Calculated properties

[r²SCAN+rVV10 with HSE06 band edges] BiSbTe3 in P2/m, no. 10, Mo-on-Bi substitution, an ordered alloy (remark: a further charge may be stable; this method missed its lab check): only thermodynamically stable charge state = 0.00 e
[DD-RSH-CAM] GaAl3P4 in P-43m, Sb on P's site, an ordered alloy: only thermodynamically stable charge state = 0.00 e